r²SCAN+rVV10 predicts that Mo2VO8 (P-3m1, No. 164) has a calculated band gap of 0.00 eV. r²SCAN+D4 predicts that C6H10S6 (C2) (at 6 GPa) has a harmonic average of the effective mass of holes over crystal directions of 2.968 m_e. rSCAN gives Ba2SbBr (R-3m, No. 166) a cell volume per atom of 42.7 Å³/atom. evGW0@r²SCAN gives CdSn2ZnO4 (Imm2) a calculated lowest direct bandgap of 2.196 eV. PBEsol+SOC predicts that Ru4IrCo (P3m1) (-2.4% uniaxial strain along [11-20]) has a mean density of states in a window of roughly ±0.2 eV centred on E_F of 0.892 states/eV per atom, a maximum site-projected spin moment of 1.222 Bohr magnetons and a maximum absolute site-resolved orbital moment m_orb of 0.056 Bohr magnetons. PBEsol+SOC gives RhNi2Sn (P4/mmm) a net magnetic moment μ of 0.11 μB/atom. DFT-LDA gives C16H4Cl4N4 (P-1, No. 2) (2 GPa) an electron effective mass m* of 2.11 m_e. rVV10 gives C12H14N4O2 (P2_1/c, No. 14) (6 GPa) a calculated band gap of 2.84 eV. r²SCAN gives HgMgS2 (Cm, No. 8) an electron effective mass m* of 0.20 m_e. v2-sregTM gives GaCoFeRu (F-43m, No. 216) a calculated band gap of 0.00 eV. PBEsol+D3 predicts that R-12 (CCl2F2) (Fdd2, No. 43) (3 GPa) has a calculated lowest direct bandgap of 5.681 eV. GGA-PBEsol predicts that Pb2Cd2KRb3 (Pm, No. 6) (remark: doubtful: the gap is so narrow that the bands may be crossed or inverted) has a calculated band gap of 0.09 eV.